Calculated properties

| Compound | Space group | Case | Theory | Remark | ΔE_sub [eV] |
|---|---|---|---|---|---|
| Ge3Si | R3m | Al substituting for Ge (next to 4 Ge), 1 in 21 | DFT (PBE) | doubtful | 0.41 |
| K2Ag2SiGeO6 | C2 | Ni substituting for Ag (site 2 of 2), 1 in 6 | r2SCAN meta-GGA | - | 0.31 |
| Al2PAs | R3m | S substituting for P, 1 in 7 | DFT (PBE) | - | 0.51 |
| SnSi5 | P3m1 | In incorporated on the Sn sublattice (In_Sn), substitution level 1/4 | DFT (PBEsol) | - | 0.36 |
| bcc indium | - | substitutional Pb dopant (Pb_In), substitution level 1/32 | SevenNet-l3i5 (machine-learned potential) | - | 0.05 |
| Sb4S3Te3 | P1 | Cl incorporated on the Te sublattice (Cl_Te) (site 3 of 3), substitution level 1/9 | PBE+D3(BJ) | - | -0.35 |
| ScGaAl2O6 | R3 | Sn incorporated on the Ga sublattice (Sn_Ga), substitution level 1/4 | DFT-LDA | doubtful | 3.04 |
| SnSi2 | Cm | Sb incorporated on the Sn sublattice (Sb_Sn) (site 3 of 4), substitution level 1/12 | DFT (PBE) | doubtful: it includes the strain energy of another functional's geometry | 0.36 |